First-principles data

* Si dangling bond (three O back bonds) near the SiO₂/Si(001) interface (model 3), 3.6 Å into the amorphous SiO2 from interface 2, total charge 0, reaction: Si• + H2 → Si-H + H: r²SCAN (remark: one path at one site in one model; the same calculation in HSE06 missed its lab check) formation energy of the initial state from the neutral dangling bond and gas-phase H₂ -0.02 eV, relative energy of the transition state (zero: separated neutral dangling bond and H₂ gas molecule) 0.44 eV, ΔEFS vs. DB⁰ + H₂(g) 0.37 eV, ΔE_rxn (separated reactants → separated products) 0.44 eV
* three-Ga-backed N dangling-bond trap near Si₃N₄ on polar-face GaN, 0.9 Å into the GaN from interface 2, the N face, (000-1), of GaN against Si3N4, total charge 0, reaction: N• + H2 → N-H + H: r²SCAN (remark: one path at one site in one model; the released atom ends up bonded, not free; the start is hardly a minimum; not checked against measurements) formation energy of the initial state from the neutral dangling bond and gas-phase H₂ 0.78 eV